With HSE06-D3(BJ)//r²SCAN+rVV10, we obtain for the reaction Al* + 3 F* + 3 H(Me2amd)(g) → Al vacancy + Al(Me2amd)3(g) + 3 HF(g) (Me2amd = N,N'-dimethylacetamidinate) at a top Al atom (originally bonded to 6 F) on (01$\bar{1}$2) surface of α-AlF$_3$ at its hexacoordinate site (surface area of 1.92 nm² per cell) (remark: r2SCAN+rVV10 missed its lab check on which materials etch) an overall reaction energy, normalized per atom removed of 6.03 eV.
Calculations on the etch reaction ZnF2(s) + 2 CH3COOH(g) → Zn(CH3COO)2(g) + 2 HF(g) of bulk ZnF2 in P42/mnm with HSE06-D3(BJ)//r²SCAN+rVV10 (remark: only r2SCAN+rVV10 has a lab check's verdict) yield an overall reaction energy, normalized per atom removed of 2.02 eV.
With RPBE//r²SCAN+rVV10, we obtain for the reaction Cu* + HCl(g) + NH3(g) → Cu vacancy holding 1 H + CuCl(NH3)(g) at a top Cu atom (originally bonded to 1 O) on clean (111) surface of Cu$_2$O (surface area of 1.24 nm² per cell) (remark: not checked against measurements; its electronic state is in doubt) an overall reaction energy, normalized per atom removed of -0.91 eV.
With RPBE//r²SCAN+rVV10, we obtain for the etch reaction CuCl2(s) + 2 CF3COOH(g) → Cu(CF3COO)2(g) + 2 HCl(g) of bulk CuCl2 in C2/m (remark: only r2SCAN+rVV10 has a lab check's verdict) an overall reaction energy, normalized per atom removed of 1.12 eV.
Calculations on the etch reaction ZrO2(s) + 4 Htfac(g) → Zr(tfac)4(g) + 2 H2O(g) (tfac = trifluoroacetylacetonate) of ZrO$_2$ (bulk) in P21/c with RPBE//r²SCAN+rVV10 (remark: only r2SCAN+rVV10 has a lab check's verdict) yield an overall reaction energy, normalized per atom removed of 0.19 eV.
With RPBE//r²SCAN+rVV10, we obtain for the reaction Mg* + 2 F* + Htfac(g) → Mg vacancy + MgF(tfac)(g) + HF(g) (tfac = trifluoroacetylacetonate) at a top Mg atom (originally bonded to 5 F) on MgF$_2$ (110) (surface area of 1.58 nm² per cell) (remark: r2SCAN+rVV10 missed its lab check on which materials etch) an overall reaction energy, normalized per atom removed of 3.70 eV.
Calculations on the reaction In* + 3 F* + H2O(g) → In vacancy + InF2(OH)(g) + HF(g) at a top In atom (originally bonded to 6 F) on InF$_3$ (01$\bar{1}$2) (surface area of 1.17 nm² per cell) with rev-vdW-DF2//r²SCAN+rVV10 (remark: r2SCAN+rVV10 missed its lab check on which materials etch) yield an overall reaction energy, normalized per atom removed of 4.50 eV.
Calculations on the reaction Sc* + 3 F* + 2 iPrOH(g) → Sc vacancy + ScF(OiPr)2(g) + 2 HF(g) at a top Sc atom (originally bonded to 5 F) on ScF3(100) at its fivefold site (1.62 nm² cell) with RPBE//r²SCAN+rVV10 (remark: r2SCAN+rVV10 missed its lab check on which materials etch; includes a rearrangement of the surface; the vacancy's form may be peculiar to r2SCAN+rVV10) yield an overall reaction energy, normalized per atom removed of 5.77 eV.
With ωB97M-V//r²SCAN+rVV10, we obtain for the reaction Al* + 3 F* + CH3OH(g) → Al vacancy + AlF2(OCH3)(g) + HF(g) at a top Al atom (originally bonded to 3 F and 3 O) on fluorinated α-Al$_2$O$_3$ (0001) surface with an F coverage of 10.2 nm⁻² (rebuilt surface structure, A$_{cell}$ = 1.37 nm²) (remark: r2SCAN+rVV10 missed its lab check on which materials etch; the surface has many rebuilt forms, and lower ones may exist) an overall reaction energy, normalized per atom removed of 5.12 eV.
With HSE06-D3(BJ)//r²SCAN+rVV10, we obtain for the reaction Sn* + 4 F* + 3 Ga(NMe2)3(g) → Sn vacancy + SnF(NMe2)3(g) + 3 GaF(NMe2)2(g) at a top Sn atom (originally bonded to 6 F) on SnF4(001) (1.65 nm² cell) (remark: r2SCAN+rVV10 missed its lab check on which materials etch) an overall reaction energy, normalized per atom removed of 3.31 eV.
Calculations on the reaction Fe* + 2 HCl(g) + PMe3(g) → FeCl2(PMe3)(g) + H2(g) at the added Fe atom (originally bonded to 4 Fe) on Fe(110) with an adatom (1.44 nm² cell) with RPBE//r²SCAN+rVV10 (remark: not checked against measurements) yield an overall reaction energy, normalized per atom removed of -1.31 eV.
Calculations on the reaction Sr* + 2 F* + Ga(NMe2)3(g) → Sr vacancy + SrF(NMe2)(g) + GaF(NMe2)2(g) at a top Sr atom (originally bonded to 7 F) on SrF2(111) (1.29 nm² cell) with HSE06-D3(BJ)//r²SCAN+rVV10 (remark: r2SCAN+rVV10 missed its lab check on which materials etch) yield an overall reaction energy, normalized per atom removed of 7.60 eV.
With ωB97M-V//r²SCAN+rVV10, we obtain for the reaction Hf* + 4 F* + 2 Ga(NMe2)3(g) → HfF2(NMe2)2(g) + 2 GaF(NMe2)2(g) at the added Hf atom (originally bonded to 6 F) on HfF$_4$(100) with a single extra HfF$_4$ formula unit (surface area of 1.52 nm² per cell) (remark: r2SCAN+rVV10 missed its lab check on which materials etch) an overall reaction energy, normalized per atom removed of 3.02 eV.
With RPBE//r²SCAN+rVV10, we obtain for the etch reaction CoF2(s) + 2 Hhfac(g) → Co(hfac)2(g) + 2 HF(g) of CoF$_2$ (bulk) in P42/mnm (remark: only r2SCAN+rVV10 has a lab check's verdict; another spin state is close in energy) an overall reaction energy, normalized per atom removed of 0.23 eV.
With ωB97M-V//r²SCAN+rVV10, we obtain for the etch reaction CaF2(s) + 2 HBr(g) → CaBr2(g) + 2 HF(g) of CaF$_2$ (bulk) in Fm-3m (remark: only r2SCAN+rVV10 has a lab check's verdict) an overall reaction energy, normalized per atom removed of 3.85 eV.
With HSE06-D3(BJ)//r²SCAN+rVV10, we obtain for the etch reaction AgCl(s) + CO(g) → AgCl(CO)(g) of AgCl (bulk) in Fm-3m (remark: only r2SCAN+rVV10 has a lab check's verdict) an overall reaction energy, normalized per atom removed of 1.22 eV.